Calculated properties

Task: estimate the rev-vdW-DF2 result for MoCl5(a) → MoCl4(a) + Cl(a) on the Mo(110) surface with a preadsorbed chlorine density of 8.0 atoms/nm² (supercell area of 1.12 nm²) (remark: the barrier may be too high, as the path starts above the reactants' lowest state; the layer rearranges into a higher form than its reference, and a lower one may exist; the barrier may be too low, as DFT didn't follow the whole path).
Answer: dTS(Mo-Cl), breaking bond 3.05 Å, magnitude of the imaginary vibrational wavenumber at the saddle point, slab kept rigid 18 cm^-1, total net Bader charge of the adsorbed species in the TS geometry -0.90 e and ΔZPE‡ (forward) -0.01 eV

Task: estimate the rev-vdW-DF2 result for MoO2Cl2* dissociation to MoO2Cl* + Cl* over Cl-precovered (4.8 nm⁻²), Si-terminated tetragonal MoSi2(112) (supercell area of 1.24 nm²) (remark: the surface itself rearranges; the layer rearranges into a higher form than its reference, and a lower one may exist).
Answer: dTS(Mo-Cl), breaking bond 3.26 Å, magnitude of the imaginary vibrational wavenumber at the saddle point, slab kept rigid 54 cm^-1, total net Bader charge of the adsorbed species in the TS geometry -2.73 e and ΔZPE‡ (forward) -0.01 eV